Task: estimate the r2SCAN+rVV10 result for the etch step (*N)2TiF2 + HF(g) + H2O(g) → (*N)TiF3 + *NH + H2O(g) (HF breaking the Ti-N back bond, with H2O as the proton's relay; once the site has reacted with 1 HF; Ti in place of the reacting Si atom; the site also has a dative bond to *NH2) on β-Si3N4(0001) with 6.0 NH2 and 6.0 NH per nm² (1.50 nm² cell) (remark: not checked against measurements; a better way to the gas may need less).
Answer: ΔE_des of the gaseous product 0.55 eV

Task: estimate the PBE0-D3(BJ)/SMD//B3LYP-D4 result for edge-site Si(OH)-H Si-H oxidation on a ten-atom H-terminated silicon cage (Si(100) cluster model) by H2O2 with HCl, aqueous (nonconcerted oxidation, 3 additional explicit H₂O, 1 M preformed etchant complex) (remark: this method missed its lab check).
Answer: Gibbs energy change ΔG for forming the prereaction complex from the separated reactants at 25 °C 16.5 kJ mol⁻¹, G_rel of the Si–O bond-forming, H-transfer transition state TS1 (25 °C, zero at separated reactants) 50.5 kJ mol⁻¹, free-energy difference at 25 °C (first intermediate, an adduct, minus separated reactants) 44.3 kJ mol⁻¹, second-intermediate free energy referenced to the free reactants (adduct, 25 °C) 51.6 kJ mol⁻¹, Gibbs energy of the third transition state relative to the separated reactants (H-O forms, Si-H breaks, O-O breaks and 2 H transfers, 25 °C) 100.3 kJ/mol and ΔG(separated reactants → product complex) at 25 °C -429.3 kJ mol⁻¹

Task: estimate the r2SCAN+rVV10 result for Ca-Sn co-doped wurtzite AlN with 8.33% Ca and 8.33% Sn on the cation sites (cell relaxed to zero stress, single Al40Ca4Sn4N48 SQS, lowest-energy polarization inversion path found with no imposed uniformity, 48 f.u.) (remark: not checked against measurements).
Answer: energy barrier to polarisation reversal, ΔEb 77.9 meV per formula unit

Task: estimate the r2SCAN+rVV10 result for an unsupported 8-cation-layer Hf0.5Zr0.5O2 (100) slab cleaved from the tetragonal P42/nmc phase (indices based on a 3.6 × 3.6 × 5.2 Å unit cell, layered Hf/Zr ordering, 1 adsorbed H2O per face, 37 Å² surface cell) (remark: not checked against measurements; it may have no barrier to the lower form; only metastable).
Answer: average bond length of 3-fold coordinated surface O 2.10 Å, avg. Bader charge of surface O (CN = 3) -1.31 e, average bond length of surface OH bonded to 1 metal atom 2.02 Å, average q_Bader of surface OH bound to 1 cation -0.68 e, mean cation–OH bond distance for 2-fold coordinated OH at the surface 2.21 Å and mean Bader charge qB of surface OH species shared by 2 metal centres -0.71 e

Q: What does DFT-PBEsol give for the band of the Ge-H stretch of GeH bonded to Ge and two Si (one mode per cell) at the reacting site after the step SiH3CH3(g) → SiH2CH3* + H* (at two bonded surface atoms (bare Ge and bare Ge)) on otherwise H-passivated (110) surface of Si (A_cell = 1.3 nm²) (remark: not checked against measurements; the product may have lower forms)?
A: The IR band intensity per simulation cell (electric field along the surface normal) is 11 km/mol.

Task: estimate the DD-PBE0 on HSE06 geometries result for the Nb_Zr–Mg_Zr complex in monoclinic ZrO2 (charge -2, spin 1/2, about C1 symmetry, nucleus: O with 1 Nb at 2.00 Å, 1 Zr at 2.00 Å and 1 Mg at 2.04 Å, 2.0 Å from the atom with the most spin).
Answer: isotropic hyperfine parameter a for ¹⁷O 2.83 MHz, anisotropic ¹⁷O hyperfine coupling constant b (A∥ = a + 2b) -2.34 MHz, ¹⁷O CQ 1.41 MHz and site spin magnetisation (Voronoi-cell integration) 0.013 electrons

Task: estimate the RPBE + transition-state theory with a kT/h prefactor result for a single O vacancy near where noncrystalline Al2O3 meets the (11-20) face of ZnO (3.8 Å into the ZnO from interface 1, total charge 0, reaction: the O vacancy + H2 → 2 H on its cations) (remark: one path at one site in one model; not checked against measurements).
Answer: order of magnitude, log10(k/s⁻¹), of the forward rate with zero-point vibrational energy correction at 125 °C 10.2, order of magnitude, log10(k/s⁻¹), of the forward rate with zero-point vibrational energy correction at 400 °C 11.6, decadic logarithm of the ZPVE-corrected rate constant of the reverse reaction in s⁻¹ at 125 °C -3.0 and decadic logarithm of the ZPVE-corrected rate constant of the reverse reaction in s⁻¹ at 400 °C 3.7

Task: estimate the DFT-r2SCAN result for the Sr_La–Sr_La complex in rhombohedral perovskite LaAlO3 (lowest-energy configuration for each charge state) (remark: the pair may not be bound; one charge would lose its carrier to a band; not checked against measurements).
Answer: E(0/2-) - E_VBM -0.43 eV